Computed values

- Sr2MnO3 [Immm]: PBEsol V/N 14.2 Å^3/atom
- FeCu4S4 [I-42m], +2% uniaxial strain along [001]: PBEsol DOS near EF (about ±0.2 eV) 0.347 states/eV per atom, spin polarization near EF 87.23 %, largest atomic spin magnetic moment 2.909 μ_B, E(ε) − E(0) 1.411 meV atom⁻¹, uniaxial tensile stress (negative in compression) 1.395 GPa
- Cu2CdSnS2Te2 [Fmm2], at 1 GPa: r2SCAN unit-cell parameter a 8.306 Å, length of lattice vector b 8.331 Å, unit cell dimension c 11.58 Å, crystallographic density Dx 5.616 g/cc, mean nearest-neighbor separation 2.436 Å, minimum distance from Sn to its nearest neighbors 2.485 Å
- Mg2AgAl [P63/mmc], on the lattice of Mg2PdAl: HSE06 calculated energy gap 0.00 eV
- ordered MgSe0.5Te0.5 [R3m]: PET-OMat-S (machine-learned potential) enthalpy of formation -1.04 eV atom⁻¹
- Sr3SSe2 [Immm]: PBEsol wavenumber of the lowest-lying optical phonon at the Brillouin zone centre (negative if imaginary) 90.42 cm⁻¹, mean electronic dielectric constant ε∞ 5.218, average κL at 300 K 7.644 W/mK, mean phonon thermal conductivity κph at 300 K, excluding phonon-isotope scattering 7.820 W/mK, static refractive index n(0) averaged over directions 2.284
- Au4CuSi [P4/mmm]: PBEsol (remark: doubtful: the k-mesh, or the interpolation on it, may be too coarse) phonon resistivity ρph perpendicular to c at T = 300 K 10.92 μΩ-cm, phonon contribution to the c-axis resistivity at 300 K 15.09 μΩ-cm, λep 0.575, 300 K electron mean free path 8.104 nm
- AlInPSb [Cm]: HSE06 mean separation ⟨d⟩ between aluminum and its 4 closest neighbors 2.506 Å, mean separation ⟨d⟩ between indium and its 4 closest neighbors 2.707 Å